{"formula": "the second intermediate in the aqueous cleavage of the Ge-H bond of GeH(GeH3)2-H (a cluster model of germanium) by OH⁻", "case": "2 further explicit waters, etchant at 1 mol/L, associative path; at this point: with the bond broken and a new group on the center", "xc": "B3LYP-D4/C-PCM", "Ge–H distance to the leaving group [Å]": 3.440, "new-bond length d(Ge–O) [Å]": 1.831, "angle between the newly formed bond and the leaving-group bond [°]": 43}
{"formula": "gaseous GeHI", "case": "name: iodogermylene", "xc": "ωB97X-D3(BJ)", "distance between Ge and H [Å]": 1.587, "distance between Ge and I [Å]": 2.512, "angle subtended at Ge by H and I [°]": 93}
{"formula": "intermediate in the aqueous cleavage of the Ge-H bond of GeH(SiH3)F-H (a cluster model of SiGe) by HF2⁻", "case": "3 further explicit waters, etchant at 1 mol/L, associative path; at this point: adduct", "xc": "B3LYP-D4/C-PCM", "Ge–H distance to the leaving group [Å]": 1.534}
{"formula": "second intermediate in the aqueous oxidation of the Ge-H bond of GeF3-H by H2O2", "case": "3 further explicit waters, etchant at 1 mol/L, multistep oxidation; at this point: adduct", "xc": "B3LYP-D4/C-PCM", "Ge–H distance to the leaving group [Å]": 1.528}
{"formula": "gaseous GeH2(SMe2)", "case": "name: (dimethyl sulfide)dihydridogermanium", "xc": "ωB97X-D3(BJ)", "r(Ge-H) (center to ligand) [Å]": 1.595, "distance between Ge and S [Å]": 2.425, "bond angle ∠(H–Ge–H) [°]": 93, "min ∠H-Ge-S [°]": 86, "maximum bond angle θ(H-Ge-S) [°]": 87}
{"formula": "gaseous GeH2(NMe2)", "case": "name: (dimethylamido)dihydridogermanium", "xc": "ωB97X-D3(BJ)", "r(Ge-H) (center to ligand) [Å]": 1.551, "distance between Ge and N [Å]": 1.834, "bond angle ∠(H–Ge–H) [°]": 110, "angle subtended at Ge by H and N [°]": 105}
{"formula": "transition state in the aqueous cleavage of the Ge-H bond of GeH2(SiH3)-H (a cluster model of SiGe) by HF", "case": "3 further explicit waters, etchant at 1 mol/L, direct path with no adduct; at this point: Ge-F forms, Ge-H breaks and 4 H transfers", "xc": "B3LYP-D4/C-PCM", "Ge–H distance to the leaving group [Å]": 1.805, "magnitude of the imaginary vibrational frequency [1/cm]": 1133, "length of the partially formed Ge-F bond [Å]": 2.061, "entering group–reaction centre–leaving group angle [°]": 176}
{"formula": "gaseous GeH2(py)", "case": "name: dihydrido(pyridine)germanium", "xc": "ωB97X-D3(BJ)", "r(Ge-H) (center to ligand) [Å]": 1.594, "distance between Ge and N [Å]": 2.132, "bond angle ∠(H–Ge–H) [°]": 93, "angle subtended at Ge by H and N [°]": 88}